Calculated properties

SnO2 (P42/mnm) doped on the Sn site at an atomic ratio Bi/(Bi + Sn) = 2.08% (5.7×10²⁰ cm⁻³) (neutral dopants arranged periodically, fixed undoped r2SCAN cell, without spin-orbit interaction) was studied in TASK on r2SCAN geometries (remark: not checked against measurements), where its calculated mean energy of the majority-spin Bi s level in the gap (above the valence band edge) equals 1.60 eV, its calculated bottom of the majority-spin Bi s level in the gap (above the valence band edge) equals 1.50 eV, its calculated top of the majority-spin Bi s level in the gap (above the valence band edge) equals 1.62 eV, its filling of the majority-spin Bi s level in the gap equals 100 % and its share on Bi of the majority-spin Bi s level in the gap equals 32 %.